DFT results

formula, case, functional, remark, sliding barrier (out of AbBcA BcCaB stacking) [meV per unit cell], sliding barrier per area (out of AbBcA BcCaB stacking) [meV/Å²], sliding barrier (out of AbBcA CaAbC stacking) [meV per unit cell]
bilayer of α-In2Se3-type Al2Se3 (fourfold side down) sliding from AbBcA BcCaB to AbBcA CaAbC stacking, "sites lettered from the bottom, anions in capitals", r²SCAN+rVV10, "not checked against measurements; rough, as the gap is nearly or fully closed; a change to the β form may be easier than sliding", 14.96, 1.230, 12.07